DFT results

At the r2SCAN+rVV10 level, the band of the bend of OH bonded to two Hf (the 2nd highest in wavenumber of 3 such; 3 modes per cell) at the reacting site after the step O-H* + O-MoO2Cl* → (O)2MoO2* + HCl (earlier: MoO2Cl2 binds at O-H and loses Cl as HCl) on hydroxylated m-HfO2(001) surface at a bridging OH coverage of 7.6 nm⁻² (1.1 nm² per periodic cell) (remark: not checked against measurements; the product may have lower forms) shows an infrared intensity I⊥ (per cell, field perpendicular to the surface plane) of 39 km/mol.
According to DD-PBE0 on HSE06 geometries, a tellurium-for-oxygen substitution in bixbyite In2O3 (charge +1, spin 1/2, about C1 symmetry, nucleus: In with 6 O at 2.12 to 2.25 Å, 4.24 Å from the atom with the most spin) (remark: this charge is never the stable one) has an e²Qq/h of ¹¹⁵In of 152 MHz and a site spin magnetisation (Voronoi-cell integration) of 0.007 electrons.